With r²SCAN, we obtain for YSc2O4 (space group Cmcm) a heat of formation of -3.6 eV/atom. With r²SCAN, we obtain for HfTiInN (hafnium titanium indium nitride) (space group No. 164) a heat of formation of -1.2 eV/atom. With r²SCAN, we obtain for the La-Cu compound LaCu2 (space group No. 191) a heat of formation of -0.2 eV/atom. Calculations on olivine-type Mg2SiSe4 with HSE yield a heat of formation of -1.1 eV/atom.